| formula | case | method | remark | per-cell infrared absorption intensity for light polarized normal to the surface [km/mol] |
|---|---|---|---|---|
| α-cristobalite SiO$_2$(101) slab bearing 4.9 single silanols (≡Si-OH) per square nanometer of surface | band of the bend of OH bonded to two Hf (the higher in wavenumber of 2 such; one mode per cell) at the reacting site after the step Hf-O-H* + HfCl4 → Hf-O-HfCl3* + HCl (earlier: HfCl4 binds at O-H and loses Cl as HCl, then H2O replaces the grafted group's Cl with OH, releasing HCl (three times)), A$_{cell}$ = 1.6 nm² | r2SCAN+rVV10 | not checked against measurements; the product may have lower forms | 34 |